Computed values

| compound | symmetry | case | theory | remark | result |
|---|---|---|---|---|---|
| InGaZnO4 | P2/m | N on O's site next to a vacancy of In, Ga and Zn ordered in rows, charge +2, C1 symmetry, local vibrational mode: the 3rd highest of 3 | DFT-r2SCAN | its lab check passed, but had no case like this | Δω<sub>harm</sub> (¹⁴N → ¹⁵N at the defect N) -5.0 cm⁻¹ |
| free-standing (101) slab of tetragonal (P42/nmc) Hf<sub>0.5</sub>Zr<sub>0.5</sub>O<sub>2</sub> with 5 cation layers | - | indexing cell: 3.6 × 3.6 × 5.2 Å, cation order: alternating Hf/Zr planes, H<sub>2</sub>O coverage: 4 per 45 Å² cell on each face | LDA on r²SCAN+rVV10 geometries | not checked against measurements; it may have no barrier to the lower form; only metastable | energy above the monoclinic bulk (space group P21/c), with H<sub>2</sub>O referenced to the free molecule at 0 K -101.1 meV per cation |
| elementary step MoF<sub>6</sub>* + B* ⟶ MoF<sub>5</sub>* + BF* on B-precovered Mo(110) at 23.2 B per nm² | - | periodic surface cell of 1.12 square nanometres | rev-vdW-DF2 | this method missed its lab check on clean surfaces' barriers; a ligand has nearly left the adsorbed molecule; only an estimate, as no saddle converged; the top lies below the separated reactants or products | reverse activation energy relative to the separately adsorbed products 1.95 eV |
| Ir(111)-(2×2) with 0.25 ML of O in fcc sites | - | C atom (bonded to 3 H and C; 3.7 Å above the adsorbate-free surface's top heavy atom) of intact adsorbed Ru(EtCp)2, coverage 0.98 × 10¹⁴ cm⁻² | r²SCAN on r²SCAN+rVV10 geometries | partly dissociated, with a bond stretched by over 18%; the hole is probably overscreened in this small cell | final-state Bader charge of C, including the core-hole charge -1.10 e; Bader electron gain ΔN of the adsorbate in response to core ionization (overestimates the transferred charge) 0.43 |
| 2H-phase WS<sub>2</sub> (P63/mmc) with 6.25% substitution of As for S (dopant density 2.3×10²¹ cm⁻³) | - | bulk layered material, ordered neutral dopants, lattice constants fixed at pristine r2SCAN+rVV10 values, SOC neglected | r²SCAN on r²SCAN+rVV10 geometries | the same calculation in HSE06 missed its lab check | conductivity effective mass along c for the undoped host with rigid bands at the same hole concentration 1.12 m_0; conductivity effective mass perpendicular to c for the undoped host with rigid bands at the same hole concentration 0.761 m_0 |
| B4 ZnO | - | nearest-neighbor H<sub>i</sub>–Cu<sub>Zn</sub> pair, charge +1, spin 1/2, about Cs symmetry, nucleus: O with 1 Cu at 1.84 Å and 3 Zn at 1.98 to 2.02 Å, 1.84 Å from the atom with the most spin, mean of 2 alike | r²SCAN on HSE06 geometries | in a test radical the isotropic part was over 25% off the all-electron value | a<sub>iso</sub>(¹⁷O) -19.0 MHz; A<sub>dip</sub>(¹⁷O) (A∥ = A<sub>iso</sub> + 2A_dip) -16.7 MHz |
| the aqueous equilibrium [Sr(H2O)9]²⁺ + C6H5O7³⁻ ⇌ [Sr(C6H5O7)(H2O)5]⁻ + 4 H2O | - | ligand, in any protonation state: citrate | PBE0-D3(BJ)/SMD//B3LYP-D4 with 12 explicit outer waters | the same calculation in ωB97M-V/SMD missed its lab check; the method's mean absolute error on like measurements is 2.2 log units | log10 of the association constant at 25 °C 11.1 |
| Ga2O3 | C2/m | β-gallia-type structure, axes b < c < a, β = 104°, in compression along [010], other stresses relaxed | DFT-r2SCAN | - | energy increase ΔE over the unstrained state at 0.8% compressive strain 0.6 meV/atom; energy increase ΔE over the unstrained state at 2% compressive strain 3.9 meV/atom; energy increase ΔE over the unstrained state at 4% compressive strain 16.4 meV/atom; energy increase ΔE over the unstrained state at 6% compressive strain 38.5 meV/atom; energy increase ΔE over the unstrained state at 8% compressive strain 71.4 meV/atom; energy increase ΔE over the unstrained state at 10% compressive strain 116.4 meV/atom |